intermetallic NiAuSn8 [C222, no. 21], -2% biaxial strain in the (001) plane by LDA → average in-plane normal stress (+ tensile, − compressive) -3.425 GPa
chromium iron oxide Cr3FeO6 [R3, no. 146], -2% biaxial strain in the (0001) plane by GGA-PBE → average in-plane normal stress (+ tensile, − compressive) -5.498 GPa
intermetallic PdAuSn8 [C222, no. 21], +3% biaxial strain in the (100) plane, other dimensions held by GGA-PBE → average in-plane normal stress (+ tensile, − compressive) 2.901 GPa
orthorhombic SrHfO3 [Pnma, no. 62], +3.6% biaxial strain in the (001) plane by GGA-PBEsol → average in-plane normal stress (+ tensile, − compressive) 9.547 GPa
ordered Hf0.75Zr0.25O2 [Amm2, no. 38], +1.6% biaxial strain in the (100) plane, other dimensions held by r²SCAN → average in-plane normal stress (+ tensile, − compressive) 6.110 GPa
Cs2AgSbI6 [P4/mmm, no. 123], +3.6% biaxial strain in the (100) plane by WC → average in-plane normal stress (+ tensile, − compressive) 1.158 GPa
cadmium fluoride CdF2 [P42/mnm, no. 136], +2.4% biaxial strain in the (001) plane, other dimensions held by GGA-PBEsol → average in-plane normal stress (+ tensile, − compressive) 3.494 GPa
ordered W0.75Mo0.25O3 [Pmm2, no. 25], -1.5% biaxial strain in the (001) plane by GGA-PBEsol → average in-plane normal stress (+ tensile, − compressive) -6.596 GPa
CsCl-type FeAl, -1% biaxial strain in the (110) plane by GGA-PBEsol (remark: doubtful) → average in-plane normal stress (+ tensile, − compressive) -4.474 GPa
YPd3N2I2 [Cc, no. 9], -4.5% biaxial strain in the (001) plane by SevenNet-l3i5 (machine-learned potential) → average in-plane normal stress (+ tensile, − compressive) -1.141 GPa
intermetallic AgZn3 [P-6m2, no. 187], +3.6% biaxial strain in the (0001) plane by r²SCAN → average in-plane normal stress (+ tensile, − compressive) 4.813 GPa
intermetallic Cd5Ga3 [Pmmm, no. 47], +1% biaxial strain in the (010) plane by GGA-PBEsol → average in-plane normal stress (+ tensile, − compressive) 0.968 GPa
WMoTe4 [P-6m2], -1.6% biaxial strain in the (0001) plane by rev-vdW-DF2 → average in-plane normal stress (+ tensile, − compressive) -2.579 GPa
Ag3Zn3CdSn [Pmm2], -1.6% biaxial strain in the (100) plane by GGA-PBEsol → average in-plane normal stress (+ tensile, − compressive) -1.351 GPa
ZrSi2O6 [C222], +4.5% biaxial strain in the (001) plane by GGA-PBE → average in-plane normal stress (+ tensile, − compressive) 4.444 GPa
molybdenum boride MoB [I41/amd, no. 141], -2.4% biaxial strain in the (001) plane, other dimensions held by LDA → average in-plane normal stress (+ tensile, − compressive) -22.18 GPa